tetragonal In2GaAlS4 (I-4)
functional: DFT-r2SCAN
volume: 24.8 Å³ per atom

triclinic Ag2Hg2Sc2TeS5 (P1)
functional: DFT-PBEsol
volume: 25.2 Å³ per atom

trigonal Ba2BO3Br (P-3m1)
functional: DFT-PBEsol
volume: 20.3 Å³ per atom

monoclinic GeIBr2 (C2/m), at 6 GPa
functional: rVV10
volume: 28.6 Å³ per atom

orthorhombic Pb3S2Se (Immm)
functional: DFT-r2SCAN
volume: 27.6 Å³ per atom

hexagonal LaCuAs (P-6m2)
functional: DFT-PBEsol
volume: 20.8 Å³ per atom

monoclinic CoNiF2Br2 (Pm)
functional: rVV10
volume: 18.8 Å³ per atom

orthorhombic TaNbMn (Imma)
functional: DFT-HSE06
remark: doubtful
volume: 16.9 Å³ per atom

rhombohedral SrAg2PbCl6 (R-3)
functional: DFT (LDA)
volume: 25.6 Å³ per atom

trigonal Pt3SSe2Te3 (P3m1), +3% [1-100] uniaxial strain
functional: rVV10
volume: 23.8 Å³ per atom

trigonal Mg2Y3In (P-3m1)
functional: DFT-r2SCAN
volume: 27.0 Å³ per atom

tetragonal NiPdZn2As2 (P-4m2)
functional: MACE-MPA-0 (machine-learned potential)
volume: 16.6 Å³ per atom